Simulation summary

## full-Heusler ScNi<sub>2</sub>In
r2SCAN + spin-orbit coupling results
remark: not checked against measurements
squared Drude plasma energy: 28.6 eV²

## HZO (#7), V<sub>Zr</sub>, total spin moment of 0 μB in the -2 charge state and 1 μB in the -3 charge state, with a metastable structure in the -3 charge state
r2SCAN results
remark: one charge is never the lowest (negative U); one vibration describes it poorly; the host also self-traps holes; from an extrapolated curve; such barriers missed their lab check, and real ones can be far lower
classical capture barrier from the configuration-coordinate curves (hole capture at charge -3): 0.23 eV

## the gas-phase dissociative electron attachment e⁻ + WO2(OMe) → WO(OMe) + O⁻
ωB97M-V//ωB97X-D3(BJ) results
remark: not checked against measurements
thermochemical threshold energy at 0 K: 5.67 eV

## interstitial O at the coincidence interface of Al-terminated θ-CuAl2(001) with TiN(001), one solute atom per 0.72 nm², matched at 1:4 surface cells, rotated by 0°, TiN strained by 0.3% and 0.3%
PBEsol results
remark: the same calculation in r2SCAN missed its lab check; an idealized interface, with no sites tried inside the TiN
Rice-Wang change in the work of separation per solute atom (negative if embrittling) (solute on the CuAl2 fracture surface): -0.29 eV

## clean W(110) surface, dichlorobis(cyclopentadienyl)hafnium adsorbed on a full inhibitor layer of acetylacetone (enol) (bound by Hacac → C5H7O2* + ½ H2; 2.7 per nm²), less one molecule per cell,, 1.48 nm² of surface per supercell
transition-state theory on r2SCAN+rVV10 results
remark: not checked against measurements; with estimated vibrations
Arrhenius activation energy of molecular desorption (250 °C): 2.10 eV
log10 of the prefactor of molecular desorption in s⁻¹ (250 °C): 18.8
log10 of the rate constant of molecular desorption in s⁻¹ (150 °C): -6.3
log10 of the rate constant of molecular desorption in s⁻¹ (250 °C): -1.4
log10 of the rate constant of molecular desorption in s⁻¹ (350 °C): 1.8

## fluorinated wurtzite ZnO(10-10), with 11.9 F per nm², band of the symmetric Zn-F stretch of F bonded to two Zn (mixed with the skeletal bend at Zn bonded to two F and two O; 4 modes per cell), computational cell 1.3 nm² in area
rev-vdW-DF2 results
remark: such values missed their lab check in r2SCAN+rVV10
harmonic wavenumber (intensity-weighted mean): 423 cm-1

## benzene adsorbed on bare TiN(100), intact molecule, surface coverage 0.86 nm^-2
r2SCAN+rVV10 results
net Bader charge on the adsorbate: -0.05 e
work function change on adsorption: -0.22 eV

## TiNiGe (#62), relaxed using the r2SCAN functional, b the shortest axis and c the longest
PBEsol + Boltzmann transport with a constant mean free path results
remark: not checked against measurements
transverse orbital magnetoresistance Δρ/ρ (averaged over three axes, with field times mean free path at 100 T nm): 3.2 %
transverse orbital magnetoresistance Δρ/ρ (averaged over three axes, with field times mean free path at 1000 T nm): 110 %
longitudinal orbital magnetoresistance Δρ/ρ (averaged over three axes, with field times mean free path at 100 T nm): 0.81 %
longitudinal orbital magnetoresistance Δρ/ρ (averaged over three axes, with field times mean free path at 1000 T nm): 13 %

## In_4 on clean tetragonal W<sub>2</sub>N(001) (β-Mo<sub>2</sub>N structure), lowest-energy flat-lying configuration
PBEsol results
remark: the surface is metastable, as it has a lower form
shortest In-In distance within the cluster: 3.08 Å
shortest distance to a surface N atom: 2.45 Å
net Bader charge on the cluster: 0.11 e
net Hirshfeld spin moment on the cluster: 0.0 μB
adhesion energy against the free cluster frozen in this shape (positive if bound): 9.40 eV

## a-InGaZnO<sub>4</sub> cooled at a rate of 3 × 10¹² K/s, In atom (bonded to 5 O and 1 H; to 6 O without the defect; 2.13 Å from the defect) at an O vacancy holding one H (charge +1; as H on metal; the missing O was bonded to 3 In; nearest metals In at 2.1 Å, In at 2.1 Å, In at 2.2 Å, Zn at 2.9 Å and Ga at 3.4 Å)
LAK on r2SCAN geometries results
remark: such values missed their lab check, which had only other elements; a learned potential made the glass
quadrupole coupling C_Q of ¹¹⁵In: 141 MHz

## SiF3CH3 adsorbed on Si-terminated tetragonal MoSi2(112)
detailed balance with unit sticking on rev-vdW-DF2 results
remark: this method missed its lab check on binding energies
log10 of the desorption rate constant in s⁻¹ (200 °C): 12.8
log10 of the desorption rate constant in s⁻¹ (300 °C): 13.2
log10 of the desorption rate constant in s⁻¹ (400 °C): 13.4

## the gas-phase dissociative electron attachment e⁻ + ClNO → NO + Cl⁻
PBE0-D3(BJ)//ωB97X-D3(BJ) results
remark: not checked against measurements
thermochemical threshold energy at 0 K: -1.85 eV

## Al(CH<sub>3</sub>CH(CH<sub>2</sub>)CH<sub>3</sub>)2Cl* dissociation to Al(CH<sub>3</sub>CH(CH<sub>2</sub>)CH<sub>3</sub>)Cl* + CH<sub>3</sub>CH(CH<sub>2</sub>)CH<sub>3</sub>* on the Al/Ir termination of IrAl(110)
RPBE//rev-vdW-DF2 results
remark: an adsorbate has partly split
activation barrier from the adsorbed reactant: 0.44 eV

## Cu<sub>2</sub>O(100) with a bridging OH density of 5.6 nm⁻², as a model of the native oxide on Cu, reaction HfCp2Me2 → Hf(C5H5)2Me* + Me* (with one of the surface's OH pulled off it and onto the Hf in the product's settled form, so that the unit has no bond to the surface; HfCp2Me2 = bis(cyclopentadienyl)dimethylhafnium), 1.43 nm² of surface per supercell
rev-vdW-DF2//r2SCAN+rVV10 results
remark: r2SCAN+rVV10 missed its lab check on barriers
activation barrier (from the adsorbed state): 1.03 eV
transition-state energy (relative to the separated reactants): 0.28 eV

## the aqueous cleavage of the Si-H bond of SiHF2-H by OH⁻, 3 further explicit waters, etchant at 1 mol/L, associative path
PBE0-D3(BJ)/SMD//B3LYP-D4 results
remark: this method missed its lab check; another path, with a much lower barrier, may be taken instead
Gibbs energy barrier at 25 °C (largest rise from the reactants or any minimum reached first): 71.4 kJ/mol
log10 of the Eyring rate per bond in s⁻¹ (25 °C, 1 mol/L of etchant): 0.3

## reaction 11/4 IrSi(s) + IrF6(g) → 5/4 Ir3Si(s) + 3/2 SiF4(g)
r2SCAN+rVV10//rev-vdW-DF2 results
remark: this method missed its lab check, putting depositions too far uphill
electronic reaction energy: -11.94 eV
reaction free energy with each gas at 1 bar (200 °C): -12.20 eV
reaction free energy with each gas at 1 bar (300 °C): -12.26 eV
reaction free energy with each gas at 1 bar (400 °C): -12.31 eV

## adlayer of tmeda on Co/Si-terminated CoSi(100), 1.56 nm² cell, tmeda: tetramethylethylenediamine
RPBE//rev-vdW-DF2 results
remark: not checked against measurements
mean adsorption energy per adsorbate (negative if bound) (0.6 per nm²): -0.20 eV
mean adsorption energy per adsorbate (negative if bound) (1.3 per nm²): 0.29 eV
mean adsorption energy per adsorbate (negative if bound) (2.6 per nm²): 0.24 eV

## vacant O site in amorphous In–Ga oxide (In:Ga = 1:2), E<sub>F</sub> at the CBM, referenced to ½O<sub>2</sub>
HSE06 (relaxed in HSE06) results
remark: a learned potential made the glass; not checked against measurements; some of its traps are shallow in r2SCAN, and may ionise in a larger cell
standard deviation over sites of the formation energy (charge 0): 0.40 eV

## adlayer of NiCp on Si-terminated NiSi2(111), slab area 1.15 × 10⁻¹⁴ cm² per cell
rev-vdW-DF2 results
remark: lies above a mixture of thinner and denser layers in rev-vdW-DF2
work function (4.3 per nm²): 3.95 eV
mean Bader charge per adsorbate (4.3 per nm²): -0.33 e

## unsupported 6-cation-layer ZrO<sub>2</sub> (100) slab cleaved from the monoclinic P21/c phase, adsorbate density 4 H<sub>2</sub>O/28 Å² on each face
r2SCAN+rVV10 results
remark: not checked against measurements; some molecules are loosely bound and turn easily; sensitive to the arrangement of H
mean bond length in cation layer 1 (counted from the face with the higher vacuum level): 2.143 Å
mean bond length in cation layer 2 (counted from the face with the higher vacuum level): 2.145 Å
mean bond length in cation layer 3 (counted from the face with the higher vacuum level): 2.143 Å
mean bond length in cation layer 4 (counted from the face with the higher vacuum level): 2.144 Å
mean bond length in cation layer 5 (counted from the face with the higher vacuum level): 2.146 Å
mean bond length in cation layer 6 (counted from the face with the higher vacuum level): 2.143 Å

## CN adsorbate on Mo<sub>5</sub>Si<sub>3</sub>(110), Si-terminated
rev-vdW-DF2 results
remark: this method missed its lab check
formation energy (against CH4(g), NH3(g) and H2(g)): 1.91 eV

## gas-phase reaction VOCl3 + HF → VOFCl2 + HCl
ωB97M-V//PBE0-D3(BJ) results
remark: not checked against measurements
reaction enthalpy at 298 K: -13.9 kJ/mol
Gibbs energy of reaction at 298 K and 1 bar: -17 kJ/mol
Gibbs energy of reaction at 500 K and 1 bar: -20 kJ/mol
Gibbs energy of reaction at 700 K and 1 bar: -22 kJ/mol

## interstitial N at the coincidence interface of Al3Sc(111) with Ta-terminated WC-type TaN(0001), one solute atom per 0.87 nm², matched at 1:4 surface cells, rotated by 0°, TaN strained by -1.6% and -1.6%
RPBE results
remark: not checked against measurements; an idealized interface, with no sites tried inside the TaN
segregation energy from an interstitial site in bulk Al3Sc (negative if bound) (most stable site): -0.35 eV

## the gas-phase dissociative electron attachment e⁻ + Ni(CO)3(thf) → Ni(CO)2(thf)⁻ (as loosely held pieces) + CO, thf: tetrahydrofuran
PBE0-D3(BJ)//ωB97X-D3(BJ) results
remark: not checked against measurements; the double hybrid and the other functionals disagree
thermochemical threshold energy at 0 K: 0.84 eV